DFT results

Formula & Symmetry & Method & Average volume per atom [Å3/atom] \\
\hline
TiZr5Sc3 & P-62m & r2SCAN & 22.5 \\